DFT results

| Compound | Space group | System | Functional | Net moment [μB/atom] |
|---|---|---|---|---|
| KFeMo2O8 | P-3m1 | - | r2SCAN | 0.42 |
| Li2FeO3 | Cmc2_1 | +2% (100) biaxial strain | r2SCAN | 0.00 |